First-principles data

Task: estimate the PBE0-D3(BJ)/SMD//B3LYP-D4 with no outer waters and a literature proton hydration energy result for the acid dissociation [AlCl₂(H₂O)₄]⁺ ⇌ [AlCl₂(OH)(H₂O)₃] + H⁺ in water (remark: the same calculation in ωB97M-V/SMD missed its lab check; the method's mean absolute error on like measurements is 4.1 log units; a structure keeps a stray imaginary mode).
Answer: pKa at 25 °C 3.7

Q: What does ωB97M-V/SMD//B3LYP-D4 with 12 explicit outer waters plus a DLPNO-CCSD(T) correction found without them give for the dissociation of protonated C₇H₆N₂ in water (C₇H₇N₂⁺ ⇌ C₇H₆N₂ + H⁺) (ligand, in any protonation state: benzimidazole) (remark: the method's mean absolute error on like measurements is 1.0 log units)?
A: The pKa at 25 °C is 4.6.

Q: What does PBE0-D3(BJ)/SMD//B3LYP-D4 with 12 explicit outer waters give for the aqueous equilibrium [In(CH3N5)(OH)(H2O)4]²⁺ ⇌ [In(CH3N5)(OH)2(H2O)3]⁺ + H⁺ (ligand, in any protonation state: 5-aminotetrazolate) (remark: the same calculation in ωB97M-V/SMD missed its lab check; the method's mean absolute error on like measurements is 2.2 log units)?
A: The pKa at 25 °C is 6.7.

Q: What does ωB97M-V/SMD//B3LYP-D4 with 12 explicit outer waters give for [Ru(C₃H₄N₂)(H₂O)₅]3+ = [Ru(C₃H₄N₂)(OH)(H₂O)₄]2+ + H+ (aqueous) (ligand, in any protonation state: imidazole) (remark: this method missed its lab check; the method's mean absolute error on like measurements is 1.6 log units)?
A: The pKa at 25 °C is -2.8 and the standard Gibbs energy of reaction at 25 °C is -15.7 kJ/mol.

Task: estimate the ωB97M-V/SMD//B3LYP-D4 with 12 explicit outer waters result for the dissociation C₃H₄N₂ ⇌ C₃H₃N₂⁻ + H⁺ in water (ligand, in any protonation state: imidazole) (remark: the method's mean absolute error on like measurements is 1.1 log units).
Answer: pKa at 25 °C 15.5 and standard Gibbs energy of reaction at 25 °C 88.7 kJ/mol

Q: What does r²SCAN-D4/SMD//B3LYP-D4 with 12 explicit outer waters give for the dissociation of protonated C₄H₇NO₄ in water (C₄H₈NO₄⁺ ⇌ C₄H₇NO₄ + H⁺) (ligand, in any protonation state: iminodiacetate) (remark: the method's mean absolute error on like measurements is 2.0 log units)?
A: The pKa at 25 °C is -0.5.

Q: What does DLPNO-CCSD(T)/CBS//B3LYP-D4 plus ωB97M-V/SMD solvation with no outer waters and a literature proton hydration energy give for the dissociation H₄P₂O₇ ⇌ H₃P₂O₇⁻ + H⁺ in water (ligand, in any protonation state: pyrophosphate) (remark: the same calculation in ωB97M-V/SMD missed its lab check; the method's mean absolute error on like measurements is 3.2 log units)?
A: The pKa at 25 °C is -1.7.

Q: What does LC-ωPBE-D3(BJ)/SMD//B3LYP-D4 with no outer waters and a literature proton hydration energy give for the acid dissociation [MgF(H₂O)₅]⁺ ⇌ [MgF(OH)(H₂O)₄] + H⁺ in water (remark: the same calculation in ωB97M-V/SMD missed its lab check; the method's mean absolute error on like measurements is 4.1 log units)?
A: The pKa at 25 °C is 16.5.

Q: What does ωB97M-V/SMD//B3LYP-D4 with 12 explicit outer waters give for the reaction [Ge(C₂H₃O₂)(OH)₄]⁻ + H₂O ⇌ [Ge(C₂H₃O₂)(OH)₅]²⁻ + H⁺ in aqueous solution (ligand, in any protonation state: acetate) (remark: this method missed its lab check; the method's mean absolute error on like measurements is 1.6 log units)?
A: The pKa at 25 °C is 9.7 and the standard Gibbs energy of reaction at 25 °C is 55.4 kJ/mol.

Task: estimate the ωB97M-V/SMD//B3LYP-D4 with 12 explicit outer waters result for the aqueous equilibrium [Ge(C2O4)(OH)2(H2O)2] ⇌ [Ge(C2O4)(OH)3(H2O)]⁻ + H⁺ (ligand, in any protonation state: oxalate) (remark: this method missed its lab check; the method's mean absolute error on like measurements is 1.6 log units).
Answer: pKa at 25 °C 1.4 and standard Gibbs energy of reaction at 25 °C 8.0 kJ/mol

Q: What does PBE0-D3(BJ)/SMD//B3LYP-D4 with no outer waters and a literature proton hydration energy give for the ionization equilibrium [Ni(C₆H₅O₇)(H₂O)₃]⁻ ⇌ H⁺ + [Ni(C₆H₅O₇)(OH)(H₂O)₂]²⁻ in water (ligand, in any protonation state: citrate) (remark: the same calculation in ωB97M-V/SMD missed its lab check; the method's mean absolute error on like measurements is 4.1 log units)?
A: The pKa at 25 °C is 16.1.

Q: What does ωB97M-V/SMD//B3LYP-D4 with no outer waters and a literature proton hydration energy give for the dissociation of protonated C₅H₉NO₂ in water (C₅H₁₀NO₂⁺ ⇌ C₅H₉NO₂ + H⁺) (ligand, in any protonation state: L-prolinate) (remark: this method missed its lab check; the method's mean absolute error on like measurements is 3.0 log units)?
A: The pKa at 25 °C is 0.5 and the standard Gibbs energy of reaction at 25 °C is 3.1 kJ/mol.

Q: What does ωB97M-V/SMD//B3LYP-D4 with no outer waters and a literature proton hydration energy give for the aqueous equilibrium [NiF2(H2O)4] ⇌ [NiF2(OH)(H2O)3]⁻ + H⁺ (remark: this method missed its lab check; the method's mean absolute error on like measurements is 4.1 log units)?
A: The pKa at 25 °C is 14.1 and the standard Gibbs energy of reaction at 25 °C is 80.7 kJ/mol.

Task: estimate the r²SCAN-D4/SMD//B3LYP-D4 with 12 explicit outer waters result for [Ga(H₂O)₆]3+ = [Ga(OH)(H₂O)₅]2+ + H+ (aqueous) (remark: the same calculation in ωB97M-V/SMD missed its lab check; the method's mean absolute error on like measurements is 2.6 log units; a structure keeps a stray imaginary mode).
Answer: pKa at 25 °C 0.0

Task: estimate the LC-ωPBE-D3(BJ)/SMD//B3LYP-D4 with no outer waters and a literature proton hydration energy result for the aqueous equilibrium [Cu(OH)(H2O)5]²⁺ ⇌ [CuO(H2O)4]⁺ + H2O + H⁺ (remark: the same calculation in ωB97M-V/SMD missed its lab check; the method's mean absolute error on like measurements is 4.1 log units; a ligand is largely a radical, so the oxidation state is only formal).
Answer: pKa at 25 °C -3.1

Q: What does PBE0-D3(BJ)/SMD//B3LYP-D4 with 12 explicit outer waters give for the aqueous equilibrium [BaCl(H2O)7]⁺ + H2O ⇌ [BaCl(OH)(H2O)7] + H⁺ (remark: the same calculation in ωB97M-V/SMD missed its lab check; the method's mean absolute error on like measurements is 2.2 log units; a structure keeps a stray imaginary mode; a species often fell apart among outer waters)?
A: The pKa at 25 °C is 14.4.

Q: What does DLPNO-CCSD(T)/CBS//B3LYP-D4 plus ωB97M-V/SMD solvation with no outer waters and a literature proton hydration energy give for the acid dissociation [PtCl₂(H₂O)₂] ⇌ [PtCl₂(OH)(H₂O)]⁻ + H⁺ in water (remark: the same calculation in ωB97M-V/SMD missed its lab check; the method's mean absolute error on like measurements is 4.4 log units)?
A: The pKa at 25 °C is 5.5.

Task: estimate the ωB97M-V/SMD//B3LYP-D4 with no outer waters and a literature proton hydration energy result for [Pd(NH₃)₃(H₂O)]2+ = [Pd(NH₃)₃(OH)]+ + H+ (aqueous) (remark: this method missed its lab check; the method's mean absolute error on like measurements is 4.1 log units).
Answer: pKa at 25 °C 4.7 and standard Gibbs energy of reaction at 25 °C 26.6 kJ/mol

Q: What does ωB97M-V/C-PCM//B3LYP-D4 with no outer waters and a literature proton hydration energy give for the reaction [SiF₄(OH)]⁻ + H₂O ⇌ [SiF₄(OH)₂]²⁻ + H⁺ in aqueous solution (remark: the same calculation in ωB97M-V/SMD missed its lab check)?
A: The pKa at 25 °C is 16.6.

Task: estimate the PBE0-D3(BJ)/SMD//B3LYP-D4 with no outer waters and a literature proton hydration energy result for [Ru(C₆H₅N₃)(H₂O)₅]3+ = [Ru(C₆H₅N₃)(OH)(H₂O)₄]2+ + H+ (aqueous) (ligand, in any protonation state: benzotriazole) (remark: the same calculation in ωB97M-V/SMD missed its lab check; the method's mean absolute error on like measurements is 4.1 log units).
Answer: pKa at 25 °C -5.9

Task: estimate the ωB97M-V/C-PCM//B3LYP-D4 with no outer waters and a literature proton hydration energy result for the acid dissociation [Zr(OH)₄(H₂O)₂] ⇌ [Zr(OH)₅(H₂O)]⁻ + H⁺ in water (remark: the same calculation in ωB97M-V/SMD missed its lab check).
Answer: pKa at 25 °C 10.1

Q: What does ωB97M-V/SMD//B3LYP-D4 with no outer waters and a literature proton hydration energy give for the acid dissociation [Hf(H₃SiO₄)(OH)₃(H₂O)₂] ⇌ [Hf(H₃SiO₄)(OH)₄(H₂O)]⁻ + H⁺ in water (ligand, in any protonation state: silicate) (remark: this method missed its lab check; the method's mean absolute error on like measurements is 4.1 log units)?
A: The pKa at 25 °C is 5.6 and the standard Gibbs energy of reaction at 25 °C is 32.1 kJ/mol.

Q: What does ωB97M-V/SMD//B3LYP-D4 with no outer waters and a literature proton hydration energy give for the aqueous equilibrium C2H4O3 ⇌ C2H3O3⁻ + H⁺ (ligand, in any protonation state: glycolate) (remark: this method missed its lab check; the method's mean absolute error on like measurements is 3.0 log units)?
A: The pKa at 25 °C is 3.5 and the standard Gibbs energy of reaction at 25 °C is 20.1 kJ/mol.

Q: What does r²SCAN-D4/SMD//B3LYP-D4 with no outer waters and a literature proton hydration energy give for the dissociation NH₂OH ⇌ NH₂O⁻ + H⁺ in water (ligand, in any protonation state: hydroxylamine) (remark: the same calculation in ωB97M-V/SMD missed its lab check; the method's mean absolute error on like measurements is 3.4 log units)?
A: The pKa at 25 °C is 26.2.